DFT results

DFT (r2SCAN) predicts that Sn2TiO6(101) (P42/mnm, No. 136) (outermost layer a half-occupied layer of Ti, subsurface O, from the bulk band edges) has an IP of 7.53 eV. hybrid DFT (HSE06) gives a random mixed crystal of Mo0.897W0.103S2 (R3m, No. 160) a computed electronic band gap Eg with SOC included of 1.43 eV, a smallest vertical energy gap at the Brillouin-zone points calculated of 2.15 eV and a computed band gap bowing parameter of 0.07 eV. DFT (r2SCAN) predicts that the magnesium-nitrogen pair (Mg_In–N_O) in bixbyite In2O3 (Ia-3, No. 206) (remark: at or just beyond a band edge in HSE06) has a transition level ε(-2/-1) measured from the VBM of 1.96 eV. r²SCAN+U gives SrZnNiP2O8(010) (P-1, No. 2) (outermost layer Zn, subsurface O, O, O, P and O) a depth of empty surface states below the conduction band minimum of 0.70 eV and a direction-averaged surface stress (tensile positive) of 0.8 N/m.